Calculations on Ir impurity in cobalt disilicide (CoSi<sub>2</sub>) (Fm-3m, #225) (rich limits from the elemental reference phases or the onset of spontaneous vacancy formation, neglecting secondary compound phases) with RPBE on r²SCAN geometries (remark: the same calculation in r2SCAN missed its lab check; this route is in doubt) yield an equilibrium E<sub>a</sub> for Co-vacancy-assisted diffusion from the ground-state site, Co-rich of 4.90 eV, an activation energy for Si-vacancy-mediated diffusion at equilibrium under Co-rich conditions, referenced to the most stable site of 3.69 eV, an activation energy for Co-vacancy-mediated diffusion at equilibrium under Si-rich conditions, referenced to the most stable site of 3.00 eV and an equilibrium E<sub>a</sub> for Si-vacancy-assisted diffusion from the ground-state site, Si-rich of 5.51 eV.